Task: estimate the r2SCANh result for NaAlS2 (space group C2).
Answer: ΔHf -1.39 eV atom⁻¹

Q: What does DFT-LDA give for CsAgPtCl6 (space group F-43m)?
A: The ΔHf is -0.99 eV atom⁻¹.

Q: What does r2SCAN meta-GGA give for Sc5PtP (space group P3m1)?
A: The density is 4.63 g/cm^3, the ΔE vs. competing phases is 254 meV per atom, the cohesive energy is 4.88 eV atom⁻¹ and the DOS at the Fermi level is 0.95 per eV per atom.

Task: estimate the r2SCANh result for NaLiCdSe2 (space group P3m1).
Answer: average volume per atom 23.2 A^3/atom

Q: What does r2SCAN+U give for Tl3CrO4 (space group Imm2)?
A: The ΔHf is -1.31 eV atom⁻¹.

Q: What does DFT (PBE) give for La2SnS5 (space group Pbam)?
A: The density is 5.05 g/cm^3, the ΔE vs. competing phases is -12 meV per atom, the cohesive energy is 4.91 eV atom⁻¹ and the DOS at the Fermi level is 0.02 per eV per atom.

Task: estimate the DFT (PBE) result for CePt5Sb (space group R-3).
Answer: ΔHf -0.70 eV atom⁻¹

Q: What does r2SCAN meta-GGA give for Al2SiCN2 (space group R3m)?
A: The ΔE vs. competing phases is 30 meV per atom.